Simulation summary

yttrium oxyselenide [P-3m1, #164], +3.6% biaxial strain in the (0001) plane
functional: PET-OMat-S (machine-learned potential)
ΔE vs. the undeformed cell: 25.90 meV atom⁻¹
mean in-plane normal stress in the tension-positive convention: 6.124 GPa

Rb2CdF2I2 [I4/mmm, #139], -1% biaxial strain in the (001) plane
functional: r2SCAN
ΔE vs. the undeformed cell: 1.221 meV atom⁻¹
mean in-plane normal stress in the tension-positive convention: -0.691 GPa